[rev-vdW-DF2//r2SCAN+rVV10] TiCl4 + bare wurtzite ZnO(10-10) system, coverage 0.75 per nm², reacted: split into TiCl3 (on O and Zn) and Cl (on Zn), 1 Ti-Cl bond opened (remark: not checked against measurements; other products may be lower): reactive adsorption energy relative to the gas-phase molecule (negative = exothermic) = -2.95 eV
[r2SCAN+rVV10] SiH4/m-ZrO2(-111) (clean surface), coverage 0.75 per nm², reacted: split into SiH3 (on O) and H (on Zr), 1 Si-H bond opened (remark: not checked against measurements; other products may be lower): reactive adsorption energy relative to the gas-phase molecule (negative = exothermic) = -0.81 eV
[ωB97M-V//r2SCAN+rVV10] SiH2 adsorbed on bare α-Al2O3(0001), coverage 0.73 per nm², reacted: split into Si (on O) and 2 × H (on Al), 2 Si-H bonds opened (remark: not checked against measurements; other products may be lower): reactive adsorption energy relative to the gas-phase molecule (negative = exothermic) = -3.55 eV
[rev-vdW-DF2//r2SCAN+rVV10] SOCl2 adsorbed on Si(100)-(2×1), with one OH and one H on each dimer, and every OH on the same side of the row, coverage 0.85 per nm², reacted: split into SCl2 (unbound) and O (on Si), 1 S-O bond opened (remark: not checked against measurements; other products may be lower): reactive adsorption energy relative to the gas-phase molecule (negative = exothermic) = -2.53 eV
[RPBE-D3//r2SCAN+rVV10] Hf(NMe2)4 adsorbed on hydroxylated monoclinic HfO2(001), with 7.6 bridging OH per nm², coverage 0.95 per nm², reacted: HfC8H25N4 (with H from the surface, on Hf and O) (remark: not checked against measurements; other products may be lower): reactive adsorption energy relative to the gas-phase molecule (negative = exothermic) = -2.46 eV
[HSE06-D3//r2SCAN+rVV10] acetone adsorbed on amorphous SiO2 with 4.1 OH per nm², coverage 0.69 per nm², reacted: its O on 1 Si, 1 of its C on 1 O, inserted into a surface bond, and in the surface 1 Si-O bond opened (remark: the same calculation in r2SCAN+rVV10 missed its lab check; one small patch, and a learned potential made the glass; the surface is metastable, as it has a lower form; other products may be lower): reactive adsorption energy relative to the gas-phase molecule (negative = exothermic) = -1.29 eV
[ωB97M-V//r2SCAN+rVV10] SiMe3Cl adsorbed on fluorinated β-Ga2O3(010), with 2.9 terminal F and 8.7 bridging F per nm², coverage 0.73 per nm², reacted: split into SiC3H9 (on F) and Cl (on Ga), 1 Si-Cl bond opened (remark: not checked against measurements; the surface is metastable, as it has a lower form; other products may be lower): reactive adsorption energy relative to the gas-phase molecule (negative = exothermic) = -1.92 eV
[rev-vdW-DF2] CCl4 on the bare copper (111) surface, coverage 1.14 per nm², reacted: split into CCl2 (on Cu) and 2 × Cl (on Cu), 2 C-Cl bonds opened (remark: the same calculation in r2SCAN+rVV10 missed its lab check; other products may be lower): reactive adsorption energy relative to the gas-phase molecule (negative = exothermic) = -1.22 eV
[r2SCAN+rVV10] hexafluoroacetylacetone (enol) adsorbed on bare anatase TiO2(101), coverage 0.86 per nm², reacted: split into C5HO2F6 (on Ti) and H (on O), 1 O-H bond opened (remark: not checked against measurements; other products may be lower): reactive adsorption energy relative to the gas-phase molecule (negative = exothermic) = -1.56 eV
[rev-vdW-DF2//r2SCAN+rVV10] InMe3 adsorbed on bare rutile SnO2(110), coverage 0.78 per nm², reacted: split into InC2H6 (on O) and CH3 (on O), 1 In-C bond opened (remark: not checked against measurements; electrons probably enter the slab's conduction band, so it's sensitive to the cell and method; depends on the slab's thickness): reactive adsorption energy relative to the gas-phase molecule (negative = exothermic) = -3.52 eV
[rev-vdW-DF2] HfCp2Me2 adsorbed on bare Mo(110), coverage 0.89 per nm², reacted: split into HfC11H13 (on Mo) and CH3 (on Mo), 1 Hf-C and 1 C-H bonds opened and 1 Hf-H bond formed (remark: the same calculation in r2SCAN+rVV10 missed its lab check; other products may be lower): reactive adsorption energy relative to the gas-phase molecule (negative = exothermic) = -3.34 eV
[optB88-vdW] SnCl4 adsorbed on bare C54-TiSi2(001), coverage 0.64 per nm², reacted: split into SnCl2 (on Si and Ti) and 2 × Cl (on Ti), 2 Sn-Cl bonds opened (remark: not checked against measurements; the thin slab distorts; the surface is metastable, as it has a lower form; other products may be lower): reactive adsorption energy relative to the gas-phase molecule (negative = exothermic) = -6.86 eV
[rev-vdW-DF2//r2SCAN+rVV10] XeF2 adsorbed on the clean InP(110) surface, coverage 0.68 per nm², reacted: split into Xe (unbound), F (on P) and F (on In), 2 Xe-F bonds opened (remark: the same calculation in r2SCAN+rVV10 missed its lab check; other products may be lower): reactive adsorption energy relative to the gas-phase molecule (negative = exothermic) = -4.67 eV
[r2SCAN+rVV10] ZrCp(NMe2)3 adsorbed on Ru(0001), with a full layer of H in fcc hollows, coverage 0.99 per nm², reacted: ZrC11H24N3 (with H from the surface, unbound) (remark: not checked against measurements; other products may be lower): reactive adsorption energy relative to the gas-phase molecule (negative = exothermic) = -1.54 eV
[r2SCAN+rVV10] benzaldehyde adsorbed on Si0.5Ge0.5(100)-(2×1), with one H on each dimer atom, coverage 0.82 per nm², reacted: C7H7O (with H from the surface, on Si) (remark: not checked against measurements; one random arrangement of the alloy; other products may be lower): reactive adsorption energy relative to the gas-phase molecule (negative = exothermic) = -1.77 eV
[rev-vdW-DF2//r2SCAN+rVV10] N adatom on mixed NH2/NH3-terminated AlN(0001), 3:1 NH2:NH3 on the top Al atoms, coverage 1.00 per nm², reacted: N2H2 (with NH2 from the surface, on Al) (remark: not checked against measurements; the slab has an unscreened polarization field; other products may be lower): reactive adsorption energy relative to the gas-phase molecule (negative = exothermic) = -2.78 eV
[RPBE-D3//r2SCAN+rVV10] CF2* on bixbyite In2O3(111) fluorinated with 3.4 bridging F per nm², coverage 0.56 per nm², reacted: split into CF (on O) and F (on In), 1 C-F bond opened (remark: not checked against measurements; electrons probably enter the slab's conduction band, so it's sensitive to the cell and method; other products may be lower): reactive adsorption energy relative to the gas-phase molecule (negative = exothermic) = -2.63 eV
[rev-vdW-DF2] SiH(NMe2)3 adsorbed on bare θ-TaN(0001), ending in Ta, coverage 1.12 per nm², reacted: split into SiC6H17N3 (on Ta) and 2 × H (on Ta), 1 Si-H and 1 C-H bonds opened (remark: the same calculation in r2SCAN+rVV10 missed its lab check; the surface is metastable, as it has a lower form; other products may be lower): reactive adsorption energy relative to the gas-phase molecule (negative = exothermic) = -6.11 eV
[rev-vdW-DF2] SiHCl3 adsorbed on the clean TiN(100) surface, coverage 0.86 per nm², reacted: split into SiHCl2 (on Ti) and Cl (on Ti), 1 Si-Cl bond opened (remark: the same calculation in r2SCAN+rVV10 missed its lab check; other products may be lower): reactive adsorption energy relative to the gas-phase molecule (negative = exothermic) = -2.17 eV
[r2SCAN+rVV10] SiF4 adsorbed on bare W(110), coverage 0.88 per nm², reacted: split into SiF3 (on W) and F (on W), 1 Si-F bond opened (remark: this method missed its lab check; other products may be lower): reactive adsorption energy relative to the gas-phase molecule (negative = exothermic) = -1.27 eV
[ωB97M-V//r2SCAN+rVV10] MgCp2 adsorbed on Ge(100)-(2×1), with one Cl on each dimer atom, coverage 0.78 per nm², reacted: MgC10H10Cl (with Cl from the surface, on Cl and Ge), 4 Mg-C bonds opened (remark: not checked against measurements; other products may be lower): reactive adsorption energy relative to the gas-phase molecule (negative = exothermic) = -1.25 eV
[r2SCAN+rVV10] CF3 adsorbed on the clean RuAl(110) surface, coverage 1.00 per nm², reacted: split into CF (on Ru) and 2 × F (on Al and Ru), 2 C-F bonds opened (remark: this method missed its lab check; other products may be lower): reactive adsorption energy relative to the gas-phase molecule (negative = exothermic) = -4.24 eV
[HSE06-D3//r2SCAN+rVV10] acetylacetone (enol) adsorbed on bare bixbyite Y2O3(111), coverage 0.52 per nm², reacted: split into C5H7O2 (on Y) and H (on O), 1 O-H bond opened (remark: other products may be lower): reactive adsorption energy relative to the gas-phase molecule (negative = exothermic) = -3.46 eV
[r2SCAN+rVV10] adsorbed SiH4 on clean Pnma NiSi(010), with b the shortest cell edge, coverage 0.89 per nm², reacted: split into SiH3 (on Ni and Si) and H (on Si), 1 Si-H bond opened (remark: not checked against measurements; the thin slab distorts; the surface is metastable, as it has a lower form; other products may be lower): reactive adsorption energy relative to the gas-phase molecule (negative = exothermic) = -1.75 eV
[RPBE-D3//r2SCAN+rVV10] β-Si3N4(0001) with 6.0 F and 6.0 NH per nm² and adsorbed XeF2, coverage 0.67 per nm², reacted: split into Xe (unbound) and 2 × F (on Si), 2 Xe-F bonds opened (remark: not checked against measurements; other products may be lower): reactive adsorption energy relative to the gas-phase molecule (negative = exothermic) = -0.53 eV
[r2SCAN+rVV10] HfI4 on a (2×2)-O overlayer at fcc hollows on Ir(111), θ_O = 1/4 ML, coverage 0.98 per nm², reacted: split into HfI3 (on Ir and O) and I (on Ir), 1 Hf-I bond opened (remark: not checked against measurements; other products may be lower): reactive adsorption energy relative to the gas-phase molecule (negative = exothermic) = -5.13 eV
[HSE06-D3//r2SCAN+rVV10] SiH4 adsorbed on the clean GaN(10-10) surface, coverage 1.01 per nm², reacted: split into SiH3 (on N) and H (on Ga), 1 Si-H bond opened (remark: not checked against measurements; other products may be lower): reactive adsorption energy relative to the gas-phase molecule (negative = exothermic) = -2.65 eV
[ωB97M-V//r2SCAN+rVV10] O3 adsorbed on the clean GaAs(110) surface, coverage 0.74 per nm², reacted: split into O2 (on As and Ga) and O (on Ga), 1 O-O bond opened (remark: the same calculation in r2SCAN+rVV10 missed its lab check; other products may be lower): reactive adsorption energy relative to the gas-phase molecule (negative = exothermic) = -5.21 eV